Calculated properties

formula	symmetry	case	theory	remark	result
In₃AsTe₃	Cm	hole carriers	r2SCAN+SOC	The undoped crystal's own electrons and holes change the coefficient by 10 μV/K or more up to 10¹⁸ per cm³ at 300 K, up to 10¹⁹ at 600 K and up to 10²⁰ at 900 K, and the second set's often at heavier doping and lower temperature too. Those values, of which some even have their sign reversed, hang on the gap, and on giving electrons and holes the same relaxation time. r2SCAN usually makes a gap too narrow. HSE06 gives these bands a gap of 0.37 eV	Seebeck coefficient S at T = 900 K and doping concentration 1e+18 cm⁻³ -66 uV/K; Seebeck coefficient S at T = 900 K and doping concentration 1e+19 cm⁻³ -9 uV/K; Seebeck coefficient S at T = 900 K and doping concentration 1e+20 cm⁻³ 198 uV/K; Seebeck coefficient S at T = 900 K and doping concentration 1e+21 cm⁻³ 67 uV/K
AgBi₃O₂(PO₄)₂	P1	negative charge carriers (e⁻)	r2SCAN+SOC	-	Seebeck coefficient S at T = 900 K and doping concentration 1e+18 cm⁻³ -728 uV/K; Seebeck coefficient S at T = 900 K and doping concentration 1e+19 cm⁻³ -529 uV/K; Seebeck coefficient S at T = 900 K and doping concentration 1e+20 cm⁻³ -332 uV/K; Seebeck coefficient S at T = 900 K and doping concentration 1e+21 cm⁻³ -138 uV/K
pentahydrite (MgSO₄·5H₂O)	-	hole carriers	HSE06+SOC	The holes are so heavy that they may hop rather than move in bands, which the calculation assumes	Seebeck coefficient S at T = 900 K and doping concentration 1e+18 cm⁻³ 883 uV/K; Seebeck coefficient S at T = 900 K and doping concentration 1e+19 cm⁻³ 684 uV/K; Seebeck coefficient S at T = 900 K and doping concentration 1e+20 cm⁻³ 486 uV/K; Seebeck coefficient S at T = 900 K and doping concentration 1e+21 cm⁻³ 288 uV/K
Ge₂Ta₂O₇	Cmc2₁	negative charge carriers (e⁻)	r2SCAN+SOC	-	Seebeck coefficient S at T = 900 K and doping concentration 1e+18 cm⁻³ -654 uV/K; Seebeck coefficient S at T = 900 K and doping concentration 1e+19 cm⁻³ -456 uV/K; Seebeck coefficient S at T = 900 K and doping concentration 1e+20 cm⁻³ -263 uV/K; Seebeck coefficient S at T = 900 K and doping concentration 1e+21 cm⁻³ -103 uV/K
Ba₃Bi₂Te₂S₄	R3̄m	negative charge carriers (e⁻)	HSE06+SOC	-	Seebeck coefficient S at T = 900 K and doping concentration 1e+18 cm⁻³ -174 uV/K; Seebeck coefficient S at T = 900 K and doping concentration 1e+19 cm⁻³ -200 uV/K; Seebeck coefficient S at T = 900 K and doping concentration 1e+20 cm⁻³ -92 uV/K
Ca₂GaTaO₆	P2₁/c	hole carriers	r2SCAN+SOC	The holes are so heavy that they may hop rather than move in bands, which the calculation assumes	Seebeck coefficient S at T = 900 K and doping concentration 1e+18 cm⁻³ 930 uV/K; Seebeck coefficient S at T = 900 K and doping concentration 1e+19 cm⁻³ 732 uV/K; Seebeck coefficient S at T = 900 K and doping concentration 1e+20 cm⁻³ 534 uV/K; Seebeck coefficient S at T = 900 K and doping concentration 1e+21 cm⁻³ 338 uV/K
delafossite-type CuNbN₂	-	negative charge carriers (e⁻)	HSE06+SOC	-	Seebeck coefficient S at T = 900 K and doping concentration 1e+18 cm⁻³ -670 uV/K; Seebeck coefficient S at T = 900 K and doping concentration 1e+19 cm⁻³ -484 uV/K; Seebeck coefficient S at T = 900 K and doping concentration 1e+20 cm⁻³ -292 uV/K; Seebeck coefficient S at T = 900 K and doping concentration 1e+21 cm⁻³ -137 uV/K
CuSiAsS	R3m	hole carriers	r2SCAN+SOC	The undoped crystal's own electrons and holes change the coefficient by 10 μV/K or more up to 10¹⁹ per cm³ at 600 K and up to 10²⁰ at 900 K, and the second set's often at heavier doping and lower temperature too. Those values, of which some even have their sign reversed, hang on the gap, and on giving electrons and holes the same relaxation time. r2SCAN usually makes a gap too narrow. HSE06 gives these bands a gap of 0.99 eV	Seebeck coefficient S at T = 900 K and doping concentration 1e+18 cm⁻³ -161 uV/K; Seebeck coefficient S at T = 900 K and doping concentration 1e+19 cm⁻³ -66 uV/K; Seebeck coefficient S at T = 900 K and doping concentration 1e+20 cm⁻³ 243 uV/K; Seebeck coefficient S at T = 900 K and doping concentration 1e+21 cm⁻³ 115 uV/K
RhSbS₄	C2/m	negative charge carriers (e⁻)	r2SCAN+SOC	The undoped crystal's own electrons and holes change the coefficient by 10 μV/K or more up to 10¹⁸ per cm³ at 900 K, and the second set's often at heavier doping and lower temperature too. Those values hang on the gap, and on giving electrons and holes the same relaxation time. r2SCAN usually makes a gap too narrow. HSE06 gives these bands a gap of 1.69 eV	Seebeck coefficient S at T = 900 K and doping concentration 1e+18 cm⁻³ -607 uV/K; Seebeck coefficient S at T = 900 K and doping concentration 1e+19 cm⁻³ -578 uV/K; Seebeck coefficient S at T = 900 K and doping concentration 1e+20 cm⁻³ -381 uV/K; Seebeck coefficient S at T = 900 K and doping concentration 1e+21 cm⁻³ -185 uV/K
Ba₂Pd(PO₄)₂	C2/m	hole carriers	r2SCAN+SOC	The holes are so heavy that they may hop rather than move in bands, which the calculation assumes	Seebeck coefficient S at T = 900 K and doping concentration 1e+18 cm⁻³ 797 uV/K; Seebeck coefficient S at T = 900 K and doping concentration 1e+19 cm⁻³ 599 uV/K; Seebeck coefficient S at T = 900 K and doping concentration 1e+20 cm⁻³ 400 uV/K; Seebeck coefficient S at T = 900 K and doping concentration 1e+21 cm⁻³ 196 uV/K
anatase-type TaON	-	hole carriers	HSE06+SOC	-	Seebeck coefficient S at T = 900 K and doping concentration 1e+18 cm⁻³ 656 uV/K; Seebeck coefficient S at T = 900 K and doping concentration 1e+19 cm⁻³ 458 uV/K; Seebeck coefficient S at T = 900 K and doping concentration 1e+20 cm⁻³ 267 uV/K; Seebeck coefficient S at T = 900 K and doping concentration 1e+21 cm⁻³ 130 uV/K
CdC6O4Cl2·3H2O	C2/c	holes	r2SCAN+SOC	The undoped crystal's own electrons and holes change the coefficient by 10 μV/K or more up to 10¹⁸ per cm³ at 900 K, and the second set's often at heavier doping and lower temperature too. Those values hang on the gap, and on giving electrons and holes the same relaxation time. r2SCAN usually makes a gap too narrow. HSE06 gives these bands a gap of 2.11 eV; The holes are so heavy that they may hop rather than move in bands, which the calculation assumes	Seebeck coefficient S at T = 900 K and doping concentration 1e+18 cm⁻³ 719 uV/K; Seebeck coefficient S at T = 900 K and doping concentration 1e+19 cm⁻³ 571 uV/K; Seebeck coefficient S at T = 900 K and doping concentration 1e+20 cm⁻³ 373 uV/K; Seebeck coefficient S at T = 900 K and doping concentration 1e+21 cm⁻³ 168 uV/K
K₂C₂O₄·H₂O	C2/c	hole carriers	HSE06+SOC	The holes are so heavy that they may hop rather than move in bands, which the calculation assumes	Seebeck coefficient S at T = 900 K and doping concentration 1e+18 cm⁻³ 867 uV/K; Seebeck coefficient S at T = 900 K and doping concentration 1e+19 cm⁻³ 669 uV/K; Seebeck coefficient S at T = 900 K and doping concentration 1e+20 cm⁻³ 470 uV/K; Seebeck coefficient S at T = 900 K and doping concentration 1e+21 cm⁻³ 272 uV/K
Sr₅Te₄S	I4/mmm	hole carriers	HSE06+SOC	-	Seebeck coefficient S at T = 900 K and doping concentration 1e+18 cm⁻³ 577 uV/K; Seebeck coefficient S at T = 900 K and doping concentration 1e+19 cm⁻³ 381 uV/K; Seebeck coefficient S at T = 900 K and doping concentration 1e+20 cm⁻³ 200 uV/K; Seebeck coefficient S at T = 900 K and doping concentration 1e+21 cm⁻³ 75 uV/K
AuF	P2₁/m	negative charge carriers (e⁻)	r2SCAN+SOC	The undoped crystal's own electrons and holes change the coefficient by 10 μV/K or more up to 10²⁰ per cm³ at 300 K, up to 10²¹ at 600 K and up to 10²¹ at 900 K, and the second set's often at heavier doping and lower temperature too. Those values, of which some even have their sign reversed, hang on the overlap, and on giving electrons and holes the same relaxation time. r2SCAN can close a real gap. HSE06 gives these bands a gap of 0.23 eV	Seebeck coefficient S at T = 900 K and doping concentration 1e+18 cm⁻³ 16 uV/K; Seebeck coefficient S at T = 900 K and doping concentration 1e+19 cm⁻³ 14 uV/K; Seebeck coefficient S at T = 900 K and doping concentration 1e+20 cm⁻³ -1 uV/K; Seebeck coefficient S at T = 900 K and doping concentration 1e+21 cm⁻³ -97 uV/K
LiTa3O8	C2/c	holes	r2SCAN+SOC	-	Seebeck coefficient S at T = 900 K and doping concentration 1e+18 cm⁻³ 808 uV/K; Seebeck coefficient S at T = 900 K and doping concentration 1e+19 cm⁻³ 610 uV/K; Seebeck coefficient S at T = 900 K and doping concentration 1e+20 cm⁻³ 412 uV/K; Seebeck coefficient S at T = 900 K and doping concentration 1e+21 cm⁻³ 221 uV/K